Simulation summary

compound & symmetry & case & functional & E$_{vac}$ − E$_F$ [eV] \\
\hline
Al$_5$Mg & C2/m & (010) surface, film thickness 7.3 Å & PBEsol & 3.9 \\
CoFe$_5$ & Cmmm & (010) surface, film thickness 6.0 Å & PBE & 4.8 \\